Calculated properties

At the rev-vdW-DF2//r²SCAN+rVV10 level, the etch step (*Ge)2(*GeCl)SiCl → the surface without it + SiCl2(g) (SiCl2 leaving, with its neighbour's Cl) on Si$_{0.5}$Ge$_{0.5}$(100)-2×1 with one Cl saturating the dangling bond of each dimer atom (at the Si that starts bonded to Cl at 2.04, Ge at 2.38, Ge at 2.39 and Ge at 2.46 Å, whose 2.39 Å bond breaks, whose 2.38 Å bond breaks, whose 2.46 Å bond breaks, 1.22 nm² cell) (remark: r2SCAN+rVV10 missed its lab check on desorption; for the first to leave a perfect terrace; one random arrangement of the alloy) shows a rxn energy (to sep. products) of 3.37 eV and a desorption energy E$_{des}$ of the volatile product of 0.74 eV.
At the rev-vdW-DF2 level, O on As's site in free-standing monolayer arsenene (buckled honeycomb) (remark: depends on the cell's size; not checked against measurements) shows an E^f[D^0] with O$_2$ gas and solid As as reservoirs of -0.47 eV and a formation energy when neutral (with As from the monolayer itself and the rest from the elements) of -0.34 eV.